We ran r2SCAN on TiVMnCo in P4mm, tetragonal and found that its field gradient Vzz (Co) is -0.72 ×10²¹ V/m², its field gradient's asymmetry (Co) is 0.00, its quadrupole coupling size (Co) is 7.36 MHz and its highest NQR line (Co) is 1.58 MHz. When Nd₃Bi₇ in Immm, orthorhombic is calculated with r²SCAN+rVV10, the resistivity times mean free path along worst axis is 54.4 ×10⁻¹⁶ Ω m². We ran HSE06 on La₂GeBr₂ in P-3m1, trigonal and found that its calculated band gap is 0.7 eV. We ran r²SCAN+rVV10 on MgBi₂ in P4/nmm, tetragonal and found that its states at the Fermi level per eV per atom of its element (Bi 6s) is 0.015 and its states at the Fermi level per eV per atom of its element (Bi 6p) is 0.36. We ran r²SCAN+rVV10 on MoTe₄Br in P-1, triclinic and found that its energy above hull is 0.0 meV/atom, its cohesive energy is 3.20 eV/atom, its density is 6.22 g/cm³ and its formation energy with spin-orbit coupling is -0.278 eV/atom. We ran r²SCAN+U on NaNpBr₄ in Imma, orthorhombic and found that its energy above hull is 46 meV/atom and its density is 4.32 g/cm³. When Sr3Te4O11 in P-1 is calculated with r2SCAN, the hole mass (at 24° from [101]) is 2.7 m_e, the hole mass (at 18° from [110]) is 12 m_e and the hole mass (at 11° from [011]) is 22 m_e. We ran r2SCAN on Hf2FeCo2 in Immm and found that its largest spin moment within a sphere is 2.73 μB. When TaV₂O₆ in P1, triclinic is calculated with r²SCAN+U, the elastic constant (C24) is 6.2 GPa, the elastic constant (C25) is 10.7 GPa, the elastic constant (C26) is -17.2 GPa, the elastic constant (C34) is 0.5 GPa, the elastic constant (C35) is 20.5 GPa and the elastic constant (C36) is -3.5 GPa. We ran r2SCAN on TiIn in Pmma, orthorhombic and found that its states at the Fermi level per eV per atom of its element (Ti 3d) is 0.75, its states at the Fermi level per eV per atom of its element (In 5s) is 0.028 and its states at the Fermi level per eV per atom of its element (In 5p) is 0.16. We ran r2SCAN on SrSn₂ in R-3m, rhombohedral (remark: metallic, and in good metals electrons carry most of the heat) and found that its bulk over shear modulus is 1.39, its longitudinal sound speed is 3.79 km/s, its transverse sound speed is 2.30 km/s, its mean sound speed is 2.54 km/s, its Debye temperature is 232 K and its minimum lattice thermal conductivity is 0.44 W/(m K). When SrSiN₂ in P2₁/c, monoclinic is calculated with r2SCAN, the elastic constant (C44) is 40.4 GPa, the elastic constant (C55) is 66.2 GPa, the elastic constant (C66) is 30.9 GPa, the elastic constant (C15) is 7.5 GPa, the elastic constant (C25) is -1.3 GPa and the elastic constant (C35) is -60.3 GPa. We ran r2SCAN on Ti₅Ir₄Ga in P4/mmm, tetragonal and found that its electrons per atom (filled shells, Ti 3d) is 2.9, its band centre from the Fermi level (filled shells, Ti 3d) is -2.78 eV, its electrons per atom (filled shells, Ir 5d) is 8.0, its band centre from the Fermi level (filled shells, Ir 5d) is -3.76 eV, its electrons per atom (filled shells, Ga 4s) is 1.2 and its band centre from the Fermi level (filled shells, Ga 4s) is -7.55 eV. We ran r²SCAN+rVV10 on MgSn₄Te₅ in R-3m, rhombohedral and found that its interband onset is 0.44 eV, its plasmonic quality −ε1/ε2 at 633 nm is 0.03, its sunlight absorbed by an opaque piece is 37 %, its daylight through a 10 nm film is 11 %, its width of hyperbolic range is 0.00 eV and its mean interband ε2 from 800 to 2500 nm is 18. We ran r2SCAN on TaRuAs in Pnma and found that its shear modulus is 90.9 GPa, its Young's modulus is 243 GPa, its Poisson ratio is 0.34, its density is 13 g/cm³, its hydrostatic bulk modulus is 251 GPa and its universal anisotropy index is 0.31. We ran r2SCAN on ZrTaNbIr in F-43m and found that its interband ε2 (3 eV) is 19 and its interband ε2 (5 eV) is 13. We ran r2SCAN on La3Ni8Ga in R3m and found that its plasma frequency is 2.35 eV, its rms Fermi velocity is 2.33 ×10⁵ m/s, its resistivity times mean free path is 22.2 ×10⁻¹⁶ Ω m², its lowest plasma frequency is 1.75 eV, its highest plasma frequency is 2.60 eV and its resistivity times mean free path along best axis is 18.5 ×10⁻¹⁶ Ω m². We ran r2SCAN on La₆Co₃Bi in P2₁/m, monoclinic and found that its nearest neighbours (La–Co) is 2.57 Å and its nearest neighbours (La–Bi) is 3.36 Å. We ran r2SCAN on Rb4TlLa3O8 in R-3m and found that its mean Bader charge (Rb) is 0.81 e, its mean Bader charge (Tl) is 1.41 e, its mean Bader charge (La) is 2.06 e and its mean Bader charge (O) is -1.36 e. When VAt₂ in P-3m1, trigonal is calculated with r²SCAN+rVV10, the nearest neighbours (V–At) is 2.94 Å. We ran r²SCAN+rVV10 on RbLuGeS₃ in P2₁/m, monoclinic and found that its electron mass (along b) is 0.18 m_e, its electron mass (at 19° from [10−1]) is 5.2 m_e and its electron mass (at 4° from [101]) is 14 m_e. When ZrS2 in P63/mmc is calculated with r²SCAN+SOC, the valence spin splitting is 0.00 meV, the valence spin splitting coefficient α is 0.00 eV Å, the conduction spin splitting is 0.00 meV and the conduction spin splitting coefficient α is 0.00 eV Å. When SrAg₆F₈ in R-3, rhombohedral is calculated with r2SCAN, the elastic constant (C15) is 8.1 GPa. We ran r2SCAN on SrCu6Al6 in Immm and found that its states at the Fermi level per eV per atom of its element (Sr 4d) is 0.57, its states at the Fermi level per eV per atom of its element (Cu 3d) is 0.097 and its states at the Fermi level per eV per atom of its element (Al 3p) is 0.28. We ran r²SCAN shifted to the HSE06 gap on Gd₅Y₃O₁₂ in I2₁2₁2₁, orthorhombic and found that its refractive index at long wavelengths is 1.93, its electronic permittivity is 3.73, its refractive index at 589 nm is 1.96, its birefringence at long wavelengths is 0.000, its birefringence at 589 nm is 0.000 and its Abbe number is 42. When Zr2Pd2Ga3 in C2/m is calculated with r2SCAN, the formation energy is -0.7 eV/atom. When TlCaLaCl₆ in P-31c, trigonal is calculated with r²SCAN+rVV10 shifted to the HSE06 gap, the onset of direct absorption at 1 per μm is 5.66 eV, the calculated onset above band gap is 0.36 eV, the onset of direct absorption at 10 per μm is 5.91 eV, the direct absorption at 589 nm is 0.00 per μm and the efficiency of an ideal solar cell 0.5 μm thick by direct absorption is 0.0 %. We ran r2SCAN on Y₄Ge₅Si₂ in P2/m, monoclinic and found that its width of hyperbolic range is 0.00 eV and its mean interband ε2 from 800 to 2500 nm is 48. We ran r2SCAN on LaAu₁₁Ga in C2/m, monoclinic and found that its absorption of a small sphere in water (400 to 700 nm) is 22 μm²/μm³ and its absorption of a small sphere in water (700 to 1350 nm) is 3.8 μm²/μm³. We ran r²SCAN+rVV10 on C₁₇H₁₃NO₄ in P2₁, monoclinic and found that its volume is 9 Å³/atom. We ran r2SCAN on Zr₆GaC₄ in Cmcm, orthorhombic and found that its states at the Fermi level per eV per atom of its element (Zr 4d) is 0.45, its states at the Fermi level per eV per atom of its element (Ga 4s) is 0.012, its states at the Fermi level per eV per atom of its element (Ga 4p) is 0.18 and its states at the Fermi level per eV per atom of its element (C 2p) is 0.080. We ran r2SCAN on Sc₃CoGe₃ in C2/m, monoclinic and found that its volume is 18 Å³/atom.